Calculated properties

| compound | space group | theory | remark | energy of mixing from Ba2ZrTiO6 and Ba2ZrHfO6 in the P4mm structure [meV/atom] |
|---|---|---|---|---|
| ordered BaZr0.5Hf0.25Ti0.25O3 | #107 | PBEsol+U | doubtful: it includes the strain energy of another functional's geometry | 5.231 |